DFT results

Within r2SCAN+D3(BJ), Zr2SnS2Se4 (P3m1) (-1.2% [11-20] uniaxial strain) is found to have a calculated smallest direct gap of 1.067 eV.